- SSb3Te4Y8 (space group #166), Si atom occupying a Sb lattice site (SiSb), 1 in 6: OFR2 density of states within about 0.4 eV of the Fermi level 0.424 states/eV per atom
- Mo2Ir3Co3 (space group Pm), neutral Ir-on-Co antisite (site 1 of 3), 32-atom cell: DFT (PBEsol) density of states within about 0.4 eV of the Fermi level 0.816 states/eV per atom, spin polarisation near the Fermi level 2.77 %, net spin moment of the cell 3.418 μB, largest spin moment on one atom 0.667 μB
- YCo2Si2 (space group I4/mmm), Ge substituting for Si, 25% Ge: DFT (r2SCAN) density of states within about 0.4 eV of the Fermi level 0.555 states/eV per atom
- Al3Nb2Pd (space group #194): vdW-DF-C09 density of states within about 0.4 eV of the Fermi level 0.452 states/eV per atom
- Pt4Si4Zr3 (space group #71), neutral Si on the Zr site (SiZr) (13-fold site), 33-atom cell: DFT (r2SCAN) density of states within about 0.4 eV of the Fermi level 0.339 states/eV per atom
- Rh3Ti5 (space group #123): r²SCAN-L density of states within about 0.4 eV of the Fermi level 0.831 states/eV per atom
- CuO4Rh2 (space group #141), Cl atom occupying an O lattice site (ClO), 1 in 16: DFT (PBEsol) density of states within about 0.4 eV of the Fermi level 0.828 states/eV per atom, net spin moment of the cell 0.001 μB, largest spin moment on one atom 0.000 μB
- BaTeSe2 (space group P4mm), Bi substituting for Se, 3.12% Bi: mBEEF (remark: doubtful) density of states within about 0.4 eV of the Fermi level 0.228 states/eV per atom
- AsHf2Ni9 (space group #123), Mo atom occupying a Hf lattice site (MoHf), 1 in 8: DFT (r2SCAN) density of states within about 0.4 eV of the Fermi level 0.529 states/eV per atom
- TiCuAl (space group I4mm), Au substituting for Cu, 1 in 9: r²SCAN+rVV10 density of states within about 0.4 eV of the Fermi level 0.640 states/eV per atom
- K3Nb2O9Ti (space group #164), neutral O self-interstitial (O_i), 30-atom cell: DFT (LDA) density of states within about 0.4 eV of the Fermi level 0.006 states/eV per atom
- MnFe2Ni2 (space group P4/mmm): r²SCAN+SOC density of states within about 0.4 eV of the Fermi level 0.627 states/eV per atom, largest spin moment on one atom 3.665 μB, largest orbital moment on one atom, in size 0.050 μB